orthorhombic Fe5Ru [Cmmm]; PET-OMat-S (machine-learned potential); arithmetic mean of the Voigt and Reuss shear moduli 78.34 GPa; Young's modulus (Voigt–Reuss–Hill average) 200.2 GPa; VRH Poisson's ratio 0.278; longitudinal acoustic velocity (polycrystalline average) 5.409 km/s; polycrystalline transverse sound velocity 2.999 km/s; elastic Debye temperature θD 433.4 K
Pt4Sn3SiS4 [P1]; PET-MAD-S 1.6 (machine-learned potential); arithmetic mean of the Voigt and Reuss shear moduli 69.42 GPa; Young's modulus (Voigt–Reuss–Hill average) 174.6 GPa; highest zone-center phonon frequency of the computed cell 350.2 1/cm; ΔE_mix vs. Pca21 PtSiS and Pca21 PtSnS 33.83 meV/atom; VRH Poisson's ratio 0.258; longitudinal acoustic velocity (polycrystalline average) 4.726 km/s
rhombohedral BeCd4S2Se3 [R3m]; r2SCAN (remark: doubtful); one-third of the trace of the high-frequency dielectric tensor 6.003; directionally averaged long-wavelength refractive index 2.450
InSn2 [Pnnm]; r2SCAN (remark: doubtful: it relaxed to a cell whose proportions differ from the given one's by over 8%); electronic DOS in a window of about ±0.2 eV centered on the Fermi energy 0.561 states/eV per atom; Drude plasma energy ħω_p averaged over directions 5.129 eV; orientationally averaged ρλ figure of merit 15.17 10⁻¹⁶ Ω m²